Calculated properties

| Formula | Space group | Functional | Result |
|---|---|---|---|
| hexagonal CoPuSn | P-62m | r²SCAN | sizes of spin moments (with spin-orbit coupling, Pu) 4.64 μB; net spin moment (with spin-orbit coupling) 4.17 μB per formula unit |
| orthorhombic CsNpO$_{6}$W | Imma | r²SCAN | sizes of spin moments (with spin-orbit coupling, Np) 1.64 μB; net spin moment (with spin-orbit coupling) 1.88 μB per formula unit |